Simulation summary

We ran DFT (LDA) on a two-dimensional (2D) nanosheet of CuLiBr$_2$ (ε$_{yy}$ = +1%, other strain components zero, y in-plane and ⊥ shortest lattice vector) and found that its calculated electronic band gap is 2.46 eV.
When NaCl-type CeSb (+2% equibiaxial strain in (001), other strain components zero) is calculated with DFT (LDA), the calculated electronic band gap is 0.00 eV. In the lab, unstrained CeSb (Fm-3m) shows a band gap of 0 eV (a metal, no gap).
We ran optB88-vdW on PdTeSe (P3m1) and found that its calculated electronic band gap is 0.00 eV.
When AuNb (P4/nmm, no. 129) (fixed NbW cell) is calculated with DFT-PBE, the calculated electronic band gap is 0.00 eV.